Computed values

According to r2SCAN, LaRhSi (P2$_{1}$3) has an atomic volume of 21.8 Å^3/atom.